Simulation summary

Calculations on Al4GaLa3O14Sn (C2) with DFT (r2SCAN) yield an energy of mixing from La3Ga5SnO14 and La3Al5SnO14 in the P321 structure of -0.814 meV/atom.